[r2SCAN, harmonic] Ba₄InTaO₈ in Cmmm: lowest optical phonon at Γ (negative if imaginary) by r2SCAN = 63 cm⁻¹, highest phonon at Γ without the LO shift by r2SCAN = 790 cm⁻¹, lowest phonon among the waves that double the cell (negative if imaginary) by r2SCAN = 48 cm⁻¹, most imaginary phonon (negative, or 0 if there is none) by r2SCAN = 0 cm⁻¹, top of the phonon spectrum by r2SCAN = 790 cm⁻¹, mean phonon frequency by r2SCAN = 258 cm⁻¹